Formula, Symmetry, Case, Method, Remark, Result
Rb-Cd-Sn compound Rb₂CdSn, #63, "neutral Rbᵢ center, 32-atom supercell", HSE12, doubtful, total spin moment ms of the cell 1 μ_B
Ga₃Al₃NP₃As₂, #6, -, GFN1-xTB (tight binding), -, B0 68 GPa
Th2Tl2Au2SeS5, Amm2, -, DFT-PBEsol, -, mean nearest-neighbour (NN) distance of sulfur for a coordination number of 3 2.674 Å
Cr-Ir compound CrIr₃, #221, "(311) slab, 6.8 Å slab", DFT-r2SCAN, -, computed band-gap energy 0.0 eV
Pb₅SnSe₆ (lead tin selenide), #164, -, DFT-HSE06, -, computed largest eigenvalue gap in the neighborhood of the Fermi level 0.613 eV; computed highest occupied to lowest unoccupied eigenvalue gap 0.613 eV
BeZn₃Te₄ (beryllium zinc telluride), #115, "P_Te center (next to 2 Be and 2 Zn), 1-in-16 replacement", DFT-PBEsol, -, substitution energy 1.0 eV
Ti4MoBi, C2/m, "(010) surface, 5.1 Å film", DFT (LDA), -, average DOS within approximately ±0.2 eV of the Fermi level 1.301 states/eV per atom
Sc-Ag-Ga compound ScAgGa, -, "(100)-oriented slab, approximately 9 Å in thickness, {11-20}-oriented with respect to the parent hexagonal axes", DFT-HSE06, -, average DOS within approximately ±0.2 eV of the Fermi level 0.507 states/eV per atom